First-principles data

formula	theory	energy relative to the initial configuration [eV]
Si: the Si(001) surface with 3 F added, structure 4eee7a	PBEsol	-0.16